- Cu4ZnHgSn2Se6Te2 (Cm): DFT (PBEsol) mixing enthalpy with respect to Cm Cu2HgSnSe3Te and Cm Cu2ZnSnSe3Te 3.440 meV atom⁻¹